{"compound": "InGa2PBi2", "space_group": "I-4m2", "method": "DFT-LDA", "lowest zone-centre optic mode frequency (negative when imaginary) [cm⁻¹]": 25.13}
{"compound": "yttrium scandium gallium nitride YScGaN3", "space_group": "P3m1", "system": "with the lattice vectors of YScInN3", "method": "LAK", "calculated bandgap [eV]": 1.56}
{"compound": "In3AlO6", "space_group": "R3", "system": "+4.5% shear strain between [11-20] and [0001]", "method": "SevenNet-0 (machine-learned potential)", "strain energy [meV atom⁻¹]": 4.548, "τ [GPa]": 2.681}
{"compound": "manganese molybdenum boride MnMoB2", "space_group": "I-4m2", "method": "MACE-MPA-0 (machine-learned potential)", "elastic stiffness c44 [GPa]": 205.7}
{"compound": "InSbTe3", "system": "sheet, +1.5% biaxial strain in its plane", "method": "DFT (PBEsol)", "remark": "doubtful", "electron affinity [eV]": 4.64}
{"compound": "Be4ReGa intermetallic", "space_group": "F-43m", "method": "MS2", "density of states within about 0.2 eV of the Fermi energy [states/eV per atom]": 0.543}
{"compound": "lithium lead titanium hydride LiPbTiH6", "space_group": "P42/mmc", "method": "vdW-DF-cx", "density of states within about 0.4 eV of the Fermi energy [states/eV per atom]": 0.297}
{"compound": "magnesium europium antimonide Mg3Eu2Sb4", "space_group": "Cmce", "method": "PBE+U", "E_form [eV per atom]": -0.69}
{"compound": "CuAu-I ordered InGaAs2", "space_group": "P-4m2", "method": "PBEsol+SOC", "calculated bandgap [eV]": 0.00, "measured": "Ga0.5In0.5As (alloy, F-43m): band gap 0.72 eV (polycrystal, 300 K, direct, n = 5e16 to 2.5e18 cm-3, photoconductivity)"}
{"compound": "indium gallium scandium nitride InGaSc2N4", "space_group": "P3m1", "system": "P3m1 ordering, 30% unlike pairs", "method": "MACE-MPA-0 (machine-learned potential)", "volume [Å³ per atom]": 14.2}
{"compound": "TiGe3O8", "space_group": "C2/m", "system": "on the lattice of TiSi3O8", "method": "DFT (PBE)", "calculated bandgap [eV]": 2.20}
{"compound": "sodium manganese indium oxide Na2Mn3InO8", "space_group": "R-3m", "method": "PBE+U", "highest spin magnetic moment among all atomic sites [μB]": 3.570}
{"compound": "Ta2IrCo5 intermetallic", "space_group": "Amm2", "method": "DFT (PBEsol)", "lattice parameter along the a axis [Å]": 4.174, "b-axis length [Å]": 5.227, "lattice constant c [Å]": 8.964, "density ρ [g cm⁻³]": 14.41, "average nearest-neighbor distance ⟨dNN⟩ [Å]": 2.493}
{"compound": "A15 Ta3Si", "space_group": "Pm-3n", "method": "DFT (PBEsol)", "density ρ [g cm⁻³]": 14.53, "average nearest-neighbor distance ⟨dNN⟩ [Å]": 2.611, "lattice parameter along the a axis [Å]": 5.072, "mean bond length between the Ta site and its 14 nearest neighbours [Å]": 2.947, "measured": "Ta3Si (PTi3 type, P42/n): density 14.11 g/cm³"}
{"compound": "barium pernitride", "space_group": "I4/mmm", "method": "PET-OMAD-S (machine-learned potential)", "E_form [eV per atom]": -0.65, "measured": "BaN2 (C2/c): formation enthalpy -0.594 eV/atom"}
{"compound": "MoPt5 intermetallic", "space_group": "Cm", "system": "under biaxial strain of +1% in the (001) plane", "method": "DFT-LDA", "longest Mo–neighbour distance in the first coordination sphere [Å]": 2.877, "strain perpendicular to the (001) plane [%]": -1.157}
{"compound": "BaSiN2", "space_group": "R3m", "method": "PET-MAD-S 1.6+D3(BJ) (machine-learned potential)", "lowest zone-centre optic mode frequency (negative when imaginary) [cm⁻¹]": 118.8}
{"compound": "Ga3AlB2N6", "space_group": "Amm2", "system": "under 2 GPa pressure", "method": "rev-vdW-DF2", "calculated bandgap [eV]": 2.08}
{"compound": "Pd3Al7 intermetallic", "space_group": "Im-3m", "method": "MACE-MPA-0 (machine-learned potential)", "lowest zone-centre optic mode frequency (negative when imaginary) [cm⁻¹]": 70.43}
{"compound": "BiGaPSb", "space_group": "Pmm2", "method": "DFT (PBEsol)", "density ρ [g cm⁻³]": 6.684, "average nearest-neighbor distance ⟨dNN⟩ [Å]": 2.611, "lattice parameter along the a axis [Å]": 4.068, "b-axis length [Å]": 5.390, "lattice constant c [Å]": 4.888, "mean bond length between the Bi site and its 4 nearest neighbours [Å]": 2.838}
{"compound": "LaTiO2Te", "space_group": "P4/mmm", "method": "DFT-LDA", "remark": "doubtful", "highest spin magnetic moment among all atomic sites [μB]": 0.000}
{"compound": "B2NP", "space_group": "P-6m2", "system": "under 2 GPa pressure", "method": "HSE06@PBE", "calculated bandgap [eV]": 0.74}
{"compound": "CaHfPt10", "space_group": "P6/mmm", "method": "PET-OMat-S (machine-learned potential)", "Hill-averaged shear modulus GH [GPa]": 69.11, "VRH Young's modulus [GPa]": 184.8, "elastic stiffness c11 [GPa]": 273.2, "elastic stiffness c12 [GPa]": 147.6, "elastic stiffness c13 [GPa]": 127.8, "elastic stiffness c33 [GPa]": 348.4}
{"compound": "vanadium chromium phosphide VCrP8", "space_group": "C2", "method": "AM05", "volume [Å³ per atom]": 14.9}